Calculated properties

According to r²SCAN+rVV10, Hg5Br2 (space group #15) has a mass density of 9.94 g/cm3, an energy relative to competing phases of 41 meV/atom and an E_coh of 1.19 eV atom⁻¹. According to DFT-r2SCAN, ThCu2Si2 (space group #139) has a mass density of 8.35 g/cm3, an energy relative to competing phases of -77 meV/atom, an E_coh of 5.21 eV atom⁻¹ and a density of states at the Fermi level of 0.27 per eV per atom.